Simulation summary

| compound | symmetry | case | method | remark | result | lab value |
|---|---|---|---|---|---|---|
| In₃Ga₂Al₂P₇ | R3m | - | r2SCAN | without LO-TO splitting | highest optical phonon frequency at Γ 460 cm^-1 | - |
| CaPdF6 | Fm-3m | - | vdW-DF-cx | - | calculated bandgap energy 1.9 eV | - |
| HfPtPd₂ | P4/mmm | - | SevenNet-0 (machine-learned potential) | - | lowest zone-centre optic mode frequency (negative when imaginary) 73.71 cm^-1 | - |
| SrNi₂Al | R-3m | - | HSE06 | - | incompressibility 67 GPa | - |
| WMo₃ | Cmmm | - | r2SCAN+SOC | - | mean atomic volume 16 Å³ per atom | - |
| Na₂PbCdCl₆ | R3 | - | PBEsol | - | direction-averaged optical dielectric constant 3.506; mean long-wavelength refractive index 1.873; ne − no 0.008 | - |
| Hf₂SnN | R-3m | fixed Ti₂SnN cell | PET-MAD-S 1.6 (machine-learned potential) | - | lowest zone-centre optic mode frequency (negative when imaginary) 113.2 cm^-1 | - |
| Hf₂Ta₃VC₄ | C2 | - | r2SCAN+D3(BJ) | - | calculated bandgap energy 0.0 eV | - |
| NaInS₂ | I-42d | - | evGW0@r2SCAN | - | calculated bandgap energy 3.8 eV | NaInS2 (R-3m): band gap = 2.3 eV |
| Ni₅BiTe₂ | I4/mmm | - | rVV10 | - | mean atomic volume 18 Å³ per atom | - |
| HfWSi | Fmmm | - | vdW-DF3-opt2 | - | ΔEf -0.4 eV/atom | - |
| GdOF | P4/nmm | - | HSE06 | - | lowest zone-centre optic mode frequency (negative when imaginary) 87.05 cm^-1 | - |
| Bi2InSbTe6 | Cm | - | LDA | - | mean atomic volume 32 Å³ per atom | - |
| HgAl₄As₄S | R3m | - | HSE06 | - | ΔEf -0.6 eV/atom | - |
| SrPt₃Si₂ | P6/mmm | - | vdW-DF2 | - | mean atomic volume 20 Å³ per atom | - |
| B₅N₃PAs | Imm2 | at p = 2 GPa | PET-OMat-S (machine-learned potential) | - | mean atomic volume 8 Å³ per atom | - |
| FrCsBaSrF₆ | F-43m | - | r2SCAN | - | direction-averaged optical dielectric constant 2.202; mean long-wavelength refractive index 1.484; ne − no 0.000 | - |
| V₆Sn₂O | Fm-3m | - | r2SCAN+rVV10 | - | mean atomic volume 14 Å³ per atom | - |
| Sn₂PbGe₃Te₆ | P1 | - | WC | - | hole eff. mass (directional harmonic avg.) 0.370 m0 | - |
| Ca₂CdO₃ | Immm | - | optB88-vdW | - | hole eff. mass (directional harmonic avg.) 1.151 m0 | - |
| Ta₃W₅ | Im-3m | - | r2SCAN+rVV10 | - | calculated bandgap energy 0.0 eV | - |
| Al₃NAs₂ | Imm2 | - | HISS | - | mean atomic volume 18 Å³ per atom | - |
| NH₄Cl | P-43m | - | PBEsol | - | calculated bandgap energy 5.1 eV | - |
| Sc₃HfN₄ | Cmmm | - | HSE06 | - | incompressibility 233 GPa | - |